{"formula": "ZrNbFe2", "sg": "Fm-3m", "xc": "DFT-r2SCAN", "volume [Å³ per atom]": 15.3}
{"formula": "Au3In", "sg": "Pmmn", "xc": "DFT-r2SCAN", "field gradient Vzz (In) [×10²¹ V/m²]": -3.99, "field gradient's asymmetry (In)": 0.25, "quadrupole coupling size (In) [MHz]": 74.4, "highest NQR line (In) [MHz]": 12.3}